Calculated properties

Q: What does r2SCAN+rVV10 with PBEsol's Born charges and ε∞ give for BaTiO3 in its perovskite form ((001)-oriented film under 0% biaxial strain, space group R3m, pseudocubic axes with a ≤ b, single domain, 0 K, constant strain) (remark: this method missed its lab check; the cell is polar, so this may be a frozen ferroelectric's response; r2SCAN+rVV10 missed a lab check of how strain shifts anatase's soft mode)?
A: The change in out-of-plane polarization from 0 to 1 MV/cm, for the softer sign of the field is 5.39 μC/cm2 and the energy stored per unit volume at a through-thickness field of 1 MV/cm of the softer polarity is 2.96 J/cm³.

Q: What does r2SCAN+rVV10 give for t-phase Hf0.5Zr0.5O2 (P42/nmc) with 18.8% Bi (cation-site basis) and 4.69% compensating O vacancies (O-site basis) (zero stress, one Hf13Zr13Bi6O61 special quasirandom structure (SQS)) (remark: the tetragonal cell is distorted, and is tetragonal only on average)?
A: The effective CN of O is 3.3 and the mean interatomic distance from O to its bonded neighbors is 2.160 angstrom.

Q: What does HSE06 on r2SCAN geometries give for an O atom (bonded to 1 In, 1 Ga and 1 Zn; 3.91 Å from the defect) at interstitial H (charge +1; as a hydroxyl; nearest metals Ga at 2.5 Å, In at 2.7 Å, Zn at 3.0 Å, In at 3.2 Å and Ga at 3.6 Å) in a-InGaZnO4 cooled at a rate of 270 × 10¹² K/s (remark: such values missed their lab check; a learned potential made the glass)?
A: The NQCC C_Q for ¹⁷O is 4.69 MHz.

Q: What does HSE06 on r2SCAN+rVV10 geometries give for a 5-layer stack of BN in Ab Ca Bc Ca Ac stacking (sites labeled bottom to top, uppercase for anions and lowercase for cations) (remark: not checked against measurements)?
A: The atom-averaged electrostatic potential of layer 2 minus that of layer 1 (counting from the bottom) is -91.3 mV, the atom-averaged electrostatic potential of layer 3 minus that of layer 2 (counting from the bottom) is -113.5 mV, the atom-averaged electrostatic potential of layer 4 minus that of layer 3 (counting from the bottom) is 112.2 mV and the atom-averaged electrostatic potential of layer 5 minus that of layer 4 (counting from the bottom) is -19.0 mV.

Task: estimate the r2SCAN-D4//ωB97X-D3(BJ) result for the gas-phase dissociative electron attachment e⁻ + Ti(OiPr)4 → Ti(OiPr)3⁻ + OiPr (remark: not checked against measurements).
Answer: thermochemical reaction threshold ΔE(0 K) 4.19 eV

Task: estimate the HSE06 on r2SCAN geometries result for an O atom (neighbours Zn at 2.00 Å (which has 4 O), Zn at 2.10 Å (4 O), In at 2.13 Å (5 O), In at 2.24 Å (6 O); 2.61 Å from the defect) at interstitial H (charge 0; as H on metal; nearest metals Zn at 1.7 Å, Zn at 1.8 Å, Zn at 2.5 Å, Zn at 3.1 Å and In at 3.3 Å) in non-crystalline In-Zn oxide of metal composition In:Zn = 1:2 (remark: a learned potential made the glass; the structure isn't a minimum in HSE06; this form is never the stable one in HSE06).
Answer: local s spin magnetization inside the PAW sphere 0.002 electrons and p-electron spin moment of the atom within its PAW sphere 0.078 electrons

Task: estimate the rev-vdW-DF2 result for the reaction CH* → C* + H* on Si-terminated ZrSi2(021) (axes c < a < b) (remark: this method missed its lab check).
Answer: activation energy from the adsorbed reactant 1.62 eV

Q: What does RPBE-D3//r2SCAN+rVV10 give for NH3 on 1 ML F-capped Si(111) (one F atop each top Si) (adsorbed as the whole molecule, 0.87 per square nanometre) (remark: not checked against measurements; an idealized termination)?
A: The E_ad (negative values indicate attraction to the surface) is -0.31 eV.

Q: What does DLPNO-CCSD(T)/CBS//B3LYP-D4 plus ωB97M-V/SMD solvation give for the solution-phase reaction HF + Ge(OH)(GeH3)(SiH3)2 → GeH4 + GeF(OH)(SiH3)2 (solvent: water) (undissociated solutes at 1 mol L⁻¹ in pure water, no explicit solvent molecules) (remark: checked against only a few measurements; the continuum hydrates HF too weakly)?
A: The Gibbs free energy of reaction at 25 °C is -28.7 kJ/mol.

Q: What does B2GP-PLYP-D3(BJ)//ωB97X-D3(BJ) give for the gas-phase ion-pair formation e⁻ + BHMeCl → BHCl⁺ + CH3⁻ + e⁻ (remark: not checked against measurements)?
A: The thermochemical reaction threshold ΔE(0 K) is 12.00 eV.

Task: estimate the harmonic transition-state theory on r2SCAN+rVV10//rev-vdW-DF2 result for the reaction Ru(PhEt)(chd)* → Ru(cyclo[C(CH2CH2)CHCHCHCHCH])(chd)* + H* on Ru(10-15) (PhEt: ethylbenzene, chd: 1,3-cyclohexadiene) (remark: the same calculation in rev-vdW-DF2 missed its lab check on barriers).
Answer: log10 of the probability of reaction per surface impingement from the gas at 300 °C 0.0

Task: estimate the r2SCAN result for an O vacancy defect near the interface of an amorphous SiO2 film with a β-Ga2O3(-201) substrate (1.4 Å into the amorphous SiO2 from interface 1, at a site bonded to 2 Si, Fermi level at the VBM of β-Ga2O3, against O2 molecules) (remark: one site in one model; not checked against measurements).
Answer: formation energy of the +1 charge state 4.29 eV and formation energy of the 0 charge state 6.05 eV

Q: What does transition-state theory on ωB97M-V//r2SCAN+rVV10 give for the reaction [C2H5O]* + Mo(NtBu)2(NMe2)2 → NMe2* + [C2H5O]Mo(NtBu)2(NMe2) (Mo(NtBu)2(NMe2)2 = bis(tert-butylimido)bis(dimethylamido)molybdenum) at a full inhibitor layer of ethanol (bound by EtOH + OH* → C2H5O* + H2O; 5.4 per nm²), less one molecule per cell, on amorphous Al2O3 with 7.2 OH per nm² (1.11 nm² cell, gas at 10 Pa) (remark: not checked against measurements; crowded by its periodic images; from a constrained structure, not a true saddle; in the adsorbed product the ligand only bridges to the surface; one patch of a glass that a learned potential made; the constraint may raise the top; the slab has a lower form; with estimated vibrations)?
A: The log10(net TOF / s⁻¹) at 150 °C, without competing reactions is -15.6, the log10(net TOF / s⁻¹) at 250 °C, without competing reactions is -14.1 and the log10(net TOF / s⁻¹) at 350 °C, without competing reactions is -13.1.

Q: What does r2SCAN+rVV10//rev-vdW-DF2 give for the elementary step P2* → 2 P* on RhAl(110) with mixed Al/Rh termination (remark: the same calculation in rev-vdW-DF2 missed its lab check; an adsorbate's atoms are at most weakly bonded to each other)?
A: The activation energy from the adsorbed reactant is 0.79 eV.

Q: What does DD-PBE0 give for a substitutional fluorine impurity (F_O) in an amorphous oxide of Ga and Zn in the atomic ratio 1:5 (oxygen site, original nearest neighbors: Ga 1.87 Å, Zn 2.02 Å, Zn 2.03 Å, Zn 2.12 Å) (remark: a learned potential made the glass; not checked against measurements; one site in one model)?
A: The energy of the oxygen vacancy filling reaction with half a molecule of F2 (defect charge 0 unfilled and +1 filled, Fermi level at the conduction band minimum, negative if favoured) is -4.06 eV and the energy of the oxygen vacancy filling reaction with half a molecule of F2 (defect charge +2 unfilled and +1 filled, Fermi level at the conduction band minimum, negative if favoured) is -4.99 eV.

Q: What does scalar-relativistic r2SCAN give for an isolated neutral He–Ti atom pair (lowest-energy electronic solution found, vs. two non-interacting atoms) (remark: not checked against measurements)?
A: The energy relative to the separated atoms at R = 0.25 Å is 716.6 eV, the energy relative to the separated atoms at R = 0.3 Å is 485.7 eV, the energy relative to the separated atoms at R = 0.35 Å is 337.4 eV and the energy relative to the separated atoms at R = 0.4 Å is 239.8 eV.

Task: estimate the r2SCAN+rVV10//rev-vdW-DF2 result for MoOBr* → MoBr* + O* on the Si-terminated Mo3Si(110) surface (remark: the same calculation in rev-vdW-DF2 missed its lab check).
Answer: activation energy from the adsorbed reactant 0.99 eV

Task: estimate the PBEsol result for Pt/Pt(1 ML)/Ir(111) with the overlayer pseudomorphic, single adatom (remark: not checked against measurements; the added element's arrangement is assumed).
Answer: hopping diffusion barrier E_hop along the lowest-barrier direction 0.259 eV

Q: What does CCSD(T)//ωB97X-D3(BJ) give for the gas-phase electron-impact dissociative ionization MoCl2I + e⁻ → Cl⁺ + MoClI + 2e⁻ (remark: not checked against measurements)?
A: The thermochemical reaction threshold ΔE(0 K) is 16.79 eV.

Q: What does harmonic transition-state theory on RPBE//rev-vdW-DF2 give for the elementary step Ta(CH3)Cl4(ads) + H(ads) → TaCl4(ads) + CH4(ads) on the Al-terminated (110) surface of Al3Ta (remark: the program warned about an electronic state)?
A: The base-10 logarithm of the per-site reverse rate constant in s⁻¹ at 300 °C and unit coverages is -7.7.

Task: estimate the optB88-vdW//rev-vdW-DF2 result for the decomposition of surface-bound MoO2(C2H5)Cl to surface-bound MoO2(C2H4)Cl and hydrogen adatom on Mo(110) (remark: the same calculation in rev-vdW-DF2 missed its lab check).
Answer: activation energy from the adsorbed reactant 0.73 eV

Q: What does r2SCAN-D4//ωB97X-D3(BJ) give for the gas-phase dissociative ionization e⁻ + AsH(iPr) → As(iPr)⁺ + H + 2 e⁻ (remark: not checked against measurements)?
A: The thermochemical reaction threshold ΔE(0 K) is 10.80 eV.

Q: What does RPBE-D3//r2SCAN+rVV10 give for TiCl4 adsorbed on hydroxylated bixbyite Y2O3(111), with 3.1 bridging OH per nm² (coverage 0.52 per nm², reacted: split into TiCl3 (on O and Y) and Cl (on Y), 1 Ti-Cl bond opened) (remark: not checked against measurements; other products may be lower)?
A: The energy change on reactive adsorption of the gas-phase molecule (negative if exothermic) is -3.93 eV.

Task: estimate the r2SCAN result for scandium at the coincidence-lattice interface of aluminum (111) with the titanium-terminated (111) face of TiN (on the most loosely packed Al site, 0.90 nm²/solute, 13:12 matched surface cells, rotated 16.1°, TiN strained by -1.7%/-1.7%) (remark: not checked against measurements; an idealized interface, with no sites tried inside the TiN).
Answer: ΔE_seg (bulk Al substitutional reference, negative = exothermic segregation) 0.56 eV

Task: estimate the optB88-vdW//rev-vdW-DF2 result for CHCCHC/Cu(111) (remark: the same calculation in rev-vdW-DF2 missed its lab check).
Answer: formation energy referenced to gas-phase CH4 and H2 7.56 eV

Q: What does r2SCAN give for the Si adatom on the Si-terminated (111) surface of B20 RhSi (without reconstruction, thermodynamically most stable termination) (remark: not checked against measurements; this ideal face wouldn't be stable in equilibrium)?
A: The E_form^eff (T = 300 °C, vs. bulk crystal at exact stoichiometry) is 0.93 eV.

Q: What does r2SCAN give for Re segregant at the N-terminated Mo(110)/WC-type TaN(0001) coincidence interface (solute coverage 1 atom per 1.05 nm², 15:14 coincidence cell, 0.4° rotation, TaN strained 1.4% and -0.7%) (remark: not checked against measurements; an idealized interface, with no sites tried inside the TaN)?
A: The lowest segregation energy, referenced to a substitutional site in bulk Mo (negative values favour segregation) is -0.28 eV.

Q: What does B2GP-PLYP-D3(BJ)//ωB97X-D3(BJ) give for Cl-atom loss on electron ionization of gaseous MoCl2Br2 (products: MoClBr2⁺ + Cl + 2 e⁻) (remark: not checked against measurements)?
A: The thermochemical reaction threshold ΔE(0 K) is 12.14 eV.

Q: What does HSE06 on r2SCAN geometries give for tetragonal SnO2 (P42/mnm) with 6.25% of the Sn atoms replaced by W (1.7×10²¹ cm⁻³) (neutral dopants arranged periodically, fixed undoped r2SCAN cell, without spin-orbit interaction) (remark: this method missed its lab check; dopant states pin the Fermi level, so the carrier count is an estimate)?
A: The calculated doping-induced band gap change between the host-like band edges is 0.167 eV.

Q: What does r2SCAN+rVV10 give for a surface N atom (bonded to 2 H and Si, and to Hf of the adsorbate; 0.1 Å above the adsorbate-free surface's top heavy atom) beside the adsorbed product of the step N-Hf(NH2)(NEtMe)2* + NH3 → N-Hf(NH2)2(NEtMe)* + HNEtMe (earlier: Hf(NEtMe)4 binds at N-H and loses NEtMe as HNEtMe, then NH3 replaces the grafted group's NEtMe with NH2, releasing HNEtMe) on β-Si3N4(0001) with 6.0 NH2 and 6.0 NH per nm² (coverage 0.67 per nm²) (remark: the product may have lower forms)?
A: The min. N-H bond distance is 1.01 angstrom, the distance from N to its farthest bonded H neighbor is 1.02 angstrom, the interatomic distance between bonded N and Si atoms is 1.76 angstrom and the N(surface)-Hf(adsorbate) bond distance is 2.59 angstrom.

Task: estimate the HSE06 result for oxygen interstitial close to the amorphous SiO2/amorphous InGaZnO4 interface (3.2 Å into the amorphous InGaZnO4 from interface 2, bonded to 2 In + 1 O at charge +1, bonded to 3 In + 1 Zn at charge -2) (remark: one site in one model).
Answer: net spin polarization N↑ − N↓ in charge state +1 1 μ_B, nearest-neighbour distance of the O atom (O–O), q = +1 1.297 angstrom, IAO charge on the oxygen atom (q = +1) -0.19 e and largest Hirshfeld atomic magnetic moment, on O, in charge state +1 0.53 μ_B

Q: What does ωB97M-V/SMD//B3LYP-D4 give for the second intermediate in the aqueous cleavage of the Si-Si bond of SiH(OH)2-SiH3 (a cluster model of silicon) by HF2⁻ (3 further explicit waters, etchant at 1 mol/L, associative path; at this point: with the bond broken and a new group on the center)?
A: The IAO partial charge of the central Si is 1.72 e, the IAO partial charge of the leaving silicon atom is -0.22 e and the Wiberg bond order of the new Si–F bond is 0.60.